With r2SCAN+rVV10, we obtain for a free-standing HfO₂ slab (parent phase: tetragonal P42/nmc, orientation: (112), cation layers: 8) (uncapped and unpassivated, modeled in a 2×1 cell, hkl referred to a 3.6 × 3.6 × 5.2 Å unit cell) (remark: not checked against measurements; it may have no barrier to the lower form; only metastable) a separation of cation layers 1 and 2 (layer 1 outermost, mean of the two faces) of 1.518 angstrom, a separation of cation layers 2 and 3 (layer 1 outermost, mean of the two faces) of 1.955 angstrom, a separation of cation layers 3 and 4 (layer 1 outermost, mean of the two faces) of 1.781 angstrom and a separation of cation layers 4 and 5 (layer 1 outermost, mean of the two faces) of 1.794 angstrom. Calculations on a vacuum-separated ZrO₂ (100) slab containing 6 cation layers and constructed from the monoclinic structure (space group P21/c) (2 × (O → 2 F) per face per cell, cell area 28 Å²) with r2SCAN+rVV10 (remark: not checked against measurements) yield a separation of cation layers 1 and 2 (layer 1 outermost, mean of the two faces) of 2.529 angstrom, a separation of cation layers 2 and 3 (layer 1 outermost, mean of the two faces) of 2.765 angstrom and a separation of cation layers 3 and 4 (layer 1 outermost, mean of the two faces) of 2.321 angstrom. Calculations on a vacuum-separated Hf₀.₅Zr₀.₅O₂ (011) slab containing 12 cation layers and constructed from the monoclinic structure (space group P21/c) (Hf and Zr alternating from plane to plane, clean and uncapped) with r2SCAN+rVV10 (remark: not checked against measurements) yield a separation of cation layers 1 and 2 (layer 1 outermost, mean of the two faces) of 1.270 angstrom, a separation of cation layers 2 and 3 (layer 1 outermost, mean of the two faces) of 2.272 angstrom, a separation of cation layers 3 and 4 (layer 1 outermost, mean of the two faces) of 1.495 angstrom, a separation of cation layers 4 and 5 (layer 1 outermost, mean of the two faces) of 2.162 angstrom, a separation of cation layers 5 and 6 (layer 1 outermost, mean of the two faces) of 1.528 angstrom and a separation of cation layers 6 and 7 (layer 1 outermost, mean of the two faces) of 2.149 angstrom. Calculations on a free-standing (110) film of 4 cation layers cut from rutile (P42/mnm) TiO2 (2×1 cell, with 2 HCl taken up on each face per 38 Å² cell) with r2SCAN+rVV10 (remark: not checked against measurements) yield a separation of cation layers 1 and 2 (layer 1 outermost, mean of the two faces) of 3.236 angstrom and a separation of cation layers 2 and 3 (layer 1 outermost, mean of the two faces) of 3.273 angstrom.